Sr2PbO4 (strontium lead oxide) [#55]
functional: r2SCAN, of the electrons alone, at long wavelengths
refractive index anisotropy (Δn): 0.127
refractive index n: 2.062

15R-ZnS [#160]
functional: r2SCAN+rVV10
crystallographic density Dx: 4.18 g/cm³
signed distance to the hull of all other phases (positive above): -568 meV per atom
atomization energy per atom: 3.35 eV/atom
experimental value: ZnS (phase not stated): density = 4.09 g/cm³ (298 K, CVD), cohesive energy = 615.51 kJ/mol (atomisation enthalpy at 298 K)

CaFe2O4-type BaDy2O4
functional: HSE06
remark: 4f levels left out
calculated energy gap: 4.75 eV

NaV3O5(PO4)2 [#33]
functional: Boltzmann equation in r2SCAN+U
relative contribution of phonon coherences to the lattice thermal conductivity at 300 K (BTE, r2SCAN+U): 51.00 %
mean phonon Γ/ω at 300 K (r2SCAN+U BTE): 3.21 %

Hg4Se3S [#154]
functional: r2SCAN+rVV10
enthalpy of formation: -0.25 eV/atom

Zr2CO [#15]
functional: r2SCAN
electrical resistivity at 300 K: 24.3 μΩ-cm

CuGa3As2Te2 [#115]
functional: strained cells' levels (r2SCAN, without spin-orbit coupling)
DP constant for holes: 2.4 eV

Bi2TiO5 (bismuth titanium oxide) [#36]
functional: r2SCAN+rVV10, without spin-orbit coupling, averaged at 300 K, over all directions
avg. mh*: 1.81 m0

Nd6NpO12 [R-3]
functional: r2SCAN
remark: 4f moments left out; the magnetic order is undecided
site magnetic moment (max.): 1.04 μ_B
saturation magnetization: 0.04 T
min(E_non-FM) − EFM: 0.0 meV per magnetic atom

Lu2Co12P7 (lutetium cobalt phosphide) [#174], (10-10) surface plane
functional: r2SCAN
surface energy σ: 1.95 J/m^2

SrPbO2 [P21/m], (001) surface
functional: r2SCAN
IP: 5.04 eV

LiHgI3 (lithium mercury iodide) [#36]
functional: r2SCAN+rVV10
remark: without LO-TO splitting
top zone-centre optical mode: 224 1/cm